Computed values

amorphous HfO2/monolayer WS2 stack, O atom (bonded to 3 Hf at 2.02 to 2.20 Å; 2.2 Å from the defect's centre; 4.1 Å into the amorphous HfO2 from the interface) at an O vacancy (charge +2; 3.2 Å into the amorphous HfO2 from the interface) in a stack by HSE06 ΔSCF on HSE06+D3(BJ) geometries (remark: atoms' shifts narrowly missed their lab check; one small model of the interface) → ΔE_B(O 1s) referenced to the average line position inside the a-HfO2 layer without the defect 0.84 eV
monoclinic zirconium dioxide in #14, fluorine–scandium defect pair (F_O–Sc_Zr), charge +1, spin 1/2, on the O site with 3 Zr at a mean 2.09 Å, about C1 symmetry, nucleus: O with 3 Zr at 2.05 to 2.17 Å, 2.74 Å from the atom with the most spin by PBEsol on HSE06 geometries → isotropic ¹⁷O hyperfine constant A_iso -4.67 MHz, electron–nuclear dipolar coupling constant T for ¹⁷O (A∥ = A_iso + 2T) -11.3 MHz, nuclear quadrupole coupling constant of ¹⁷O 0.98 MHz, spin-up minus spin-down electron count in the atom's Voronoi cell 0.072 electrons
clean GaAs(110) surface, etch step *GaF + HF(g) → *GaF-F + H (on 1 As) (HF splitting its H-F bond; once the site has reacted with 1 HF), cell area 1.35 nm² by HSE06-D3(BJ)//r2SCAN+rVV10 (remark: not checked against measurements) → binding energy of the reactant to the surface (negative if bound) -0.84 eV
rhombohedral LAO in #167, bromine interstitial, most stable configuration on the diffusion path by DFT (PBEsol) (remark: rough, as the host's stress is far from linear; a rival form or path lies close; depends on the cell's size; not checked against measurements) → defect relaxation volume in charge state +1 at E_F = E_VBM 32.8 Å³, defect relaxation volume in charge state +1 at E_F = E_CBM 31.6 Å³
amorphous mixed oxide of indium, gallium and zinc in the atomic proportions 2:3:1, Ga atom (bonded to 4 O; 2.78 Å from the defect) at an O vacancy holding one H (charge -1; as H on metal; the missing O was bonded to 3 In and 1 Ga; nearest metals Ga at 2.0 Å, In at 2.3 Å, In at 2.3 Å, In at 2.4 Å and Ga at 2.8 Å) by DFT (r2SCAN) (remark: such values missed their lab check; a learned potential made the glass; it may ionize in a larger cell; metals trap two of the electrons, and in HSE06 such forms are almost never as stable as charge +1; includes a lasting rearrangement of the glass) → quadrupole interaction constant C_Q of the ⁷¹Ga nucleus -11.9 MHz, η (EFG) 0.59
bilayer of H-MoSeTe (Se-Mo-Te from the bottom) on H-MoSeTe (Te-Mo-Se from the bottom) in AbA BcB stacking, stacking order: bottom → top, anions: uppercase by DFT (LDA) (remark: not checked against measurements) → valence-band maximum (VBM) vs. vacuum above the slab -4.303 eV, conduction band edge E_c relative to the vacuum level on the upper side -3.848 eV
amorphous gallium-zinc oxide (1:2 Ga:Zn), metal with a share of the trapped electrons at interstitial H (charge -1; with two electrons trapped on metals) by LAK ΔSCF on r2SCAN geometries (remark: not checked against measurements; a learned potential made the glass; some sites may ionize in a larger cell; some sites aren't minima in HSE06; most sites include a lasting rearrangement of the glass; most sites are probably less stable than at charge +1) → Ga 2p ΔBE spread (1σ over the 18 selected sites that are Ga) 0.35 eV
Ru(0001), with a full layer of H in fcc hollows, C atom (in C12H33HfN4, which has no bond to the surface; bonded to 3 H and N; C-N 1.45 Å; one of 3 alike) of reacted Hf(NEtMe)4 (turned into C12H33HfN4 (with H from the slab, with no bond to the surface)), coverage 0.63 per nm² by RPBE ΔSCF on r2SCAN+rVV10 geometries (remark: its lab check passed, but had no case like this; other products may be lower; the hole is probably overscreened in this small cell; a charge-transfer final state, so the main line may lie higher) → E_B(C 1s) (E_F = 0, calibrated to one experimental line) 286.97 eV
BHF2(a) → BF2(a) + H(a) on the Rh(111) facet by rev-vdW-DF2 (remark: this method missed its lab check; no saddle, as the path falls straight to the products; a reactant or product has no intact minimum) → energy of the highest point on the proposed path relative to the gas-phase reactant -0.10 eV
InGaZnO4 in P2/m, Mg on Zn's site next to a vacancy of In, with its cations ordered, on the In site with 6 O neighbours at a mean 2.19 Å, net spin 1 μB at charge 0 and 2 μB at charge -1, in a metastable form at charge 0 by DD-r2SCAN (remark: the same atoms are lower as another defect; may be a broken-symmetry spin state; the pair isn't bound at some charges; such values missed their lab check) → 1D effective phonon energy ħΩ, charge 0, 0/-1 CCD 20 meV, Franck–Condon shift d_FC in charge state -1, from the geometry of charge state 0 1.03 eV, dimensionless Huang–Rhys coupling constant S for the defect relaxing in charge state -1 from its charge 0 geometry 33, 1D effective phonon energy ħΩ, charge -1, 0/-1 CCD 26 meV, luminescence band width at 0 K for capture of an electron by the defect with charge 0 0.47 eV
Al3Sc (scandium trialuminide) in #221, carbon–vacancy defect pair (C_i–V_Al) by RPBE + defect scattering theory (remark: not checked against measurements) → residual resistivity per atomic percent in the dilute limit 17.8 μΩ cm per at.%
polar Pca2₁ phase of Hf0.5Zr0.5O2 with 6.25 cat.% La and 6.25 cat.% Ta, single-domain (001) epitaxial film at +2% in-plane biaxial strain, single Hf14Zr14La2Ta2O64 SQS, 1 ∥ long axis, 3 ∥ polarization defined relative to the fluorite phase by DFT (LDA) (remark: not checked against measurements) → d33,f along the film normal -7.24 pm/V
CoSi2 (cobalt disilicide) in #225, randomly distributed F_Co substitutional defects, 12.1 defects per 100 lattice sites, i.e. 36% of the Co sublattice by DFT (PBEsol) (remark: the lattice partly rebuilt itself on relaxing; a cell changed shape, which a film might not allow) → smallest nearest-neighbour separation between fluorine atoms 2.29 Å, smallest separation between any fluorine atom and its nearest cobalt neighbour 2.55 Å, smallest separation between any fluorine atom and its nearest silicon neighbour 1.66 Å, smallest nearest-neighbour separation between cobalt atoms 3.38 Å, smallest separation between any cobalt atom and its nearest silicon neighbour 2.15 Å, smallest nearest-neighbour separation between silicon atoms 2.28 Å
an O vacancy holding one H in amorphous In-W oxide (In:W = 5:1), mean over sites by DD-PBE0 (remark: a learned potential made the glass; not checked against measurements; in r2SCAN it would probably ionise first at some sites) → minimum one-step migration barrier of H from a metal cation to a lattice oxygen, giving OH, in the +1 charge state 1.17 eV, lowest E_m for one H jump from metal to metal, charge +1 1.26 eV
ordered Hf0.5Zr0.5O2 in #7, aluminum–yttrium defect pair (Al_Hf–Y_Zr), polar orthorhombic phase, Hf and Zr in alternate (001) planes, charge -2, atom: O with 1 Al at 1.86 Å, 1 Hf at 2.07 Å and 1 Y at 2.32 Å, 1.9 Å from the defect by DFT (r2SCAN) → net Bader charge on O in the ground state -1.45 e, Bader charge difference Δq of O (defective minus pristine crystal) -0.13 e
the gas-phase protolysis MoCl2F4 + HCl → MoCl3F3 + HF by r2SCAN-D4//ωB97X-D3(BJ) (remark: the same calculation in ωB97M-V missed its lab check on transition metals' reaction enthalpies) → heat of reaction ΔH at 298 K 24.8 kJ/mol